Simulation summary

Calculations on the etch step (*O)SiF2(CH3) + HF(g) + H2O(g) → *OH + H2O(g) + SiF3(CH3)(g) (HF breaking the last Si-O back bond, with H2O as the proton's relay) on α-cristobalite SiO2(101) surface with 4.9 single silanols/nm² (in-plane cell area of 1.63 nm²) with HSE06-D3(BJ)//r2SCAN+rVV10 with a ωB97M-V cluster correction (remark: not checked against measurements) yield a simultaneous adsorption energy of both reactant molecules (below zero when bound) of -1.30 eV, a ΣE(isolated products) − ΣE(isolated reactants) of 0.04 eV, a final-state energy relative to the separated reactants (products still adsorbed) of -0.99 eV and a combined desorption energy of the two volatile products of 1.03 eV. With HSE06-D3(BJ)//r2SCAN+rVV10, we obtain for the etch step (*N)3Si(NH2) + HF(g) + NH3(g) → (*N)3SiF + NH3(g) + NH3(g) (HF replacing NH2, with NH3 as the proton's relay) on (10-10) surface of β-Si3N4 terminated by NH2 (4.5 nm⁻²) and NH (4.5 nm⁻²) (in-plane cell area of 1.32 nm²) (remark: not checked against measurements; a proton is already shared or passed in the adsorbed state) a simultaneous adsorption energy of both reactant molecules (below zero when bound) of -1.41 eV.